Calculated properties

CoNiIrSi6 (Imm2, #44) by PET-OMat-S (machine-learned potential) → shear modulus (Hill average) 43.11 GPa, Young's modulus (Hill average) 119.2 GPa, highest zone-centre vibration of the computed cell 390.4 cm⁻¹, energy of mixing from CoNi2Si6 and CoIr2Si6 in the Immm structure -1.991 meV/atom, Poisson's ratio (Hill average) 0.383, longitudinal speed of sound in a polycrystal 5.973 km/s
FeCoB (Ima2, #46) by PET-OMat-S (machine-learned potential) → shear modulus (Hill average) 122.2 GPa, Young's modulus (Hill average) 313.9 GPa, Poisson's ratio (Hill average) 0.284, longitudinal speed of sound in a polycrystal 7.195 km/s, transverse speed of sound in a polycrystal 3.949 km/s, elastic Debye temperature 633.1 K
HfSnS2Se2 (Cm, #8) by PET-OMAD-S (machine-learned potential) → shear modulus (Hill average) 23.52 GPa, Young's modulus (Hill average) 58.40 GPa, Poisson's ratio (Hill average) 0.242
MgZn3Si4O12 (C2, #5) by PBEsol → shear modulus (Hill average) 55.10 GPa, Young's modulus (Hill average) 137.7 GPa, highest zone-centre vibration of the computed cell 1043 cm⁻¹, Poisson's ratio (Hill average) 0.250, longitudinal speed of sound in a polycrystal 6.470 km/s, transverse speed of sound in a polycrystal 3.736 km/s
Ga4AlP5 (Imm2) by GFN1-xTB (tight binding) → shear modulus (Hill average) 38.60 GPa, Young's modulus (Hill average) 97.57 GPa, Poisson's ratio (Hill average) 0.264, Vickers hardness (empirical estimate) 5.828 GPa
AgInI2 (I4/mcm, #140) by PET-OMAD-S (machine-learned potential) → shear modulus (Hill average) 7.53 GPa, Young's modulus (Hill average) 20.30 GPa, elastic constant C11 30.84 GPa, elastic constant C12 17.93 GPa, elastic constant C13 17.82 GPa, elastic constant C33 31.63 GPa
Hf4AuZn (C2/m) by PET-OMat-S (machine-learned potential) → shear modulus (Hill average) 53.53 GPa, Young's modulus (Hill average) 139.3 GPa
Sc2Al3InN6 (Cm, #8) by PET-OMAD-S (machine-learned potential) → shear modulus (Hill average) 131.2 GPa, Young's modulus (Hill average) 321.7 GPa, highest zone-centre vibration of the computed cell 736.8 cm⁻¹, energy of mixing from Sc5InN6 and Al5InN6 in the C2/m structure 83.64 meV/atom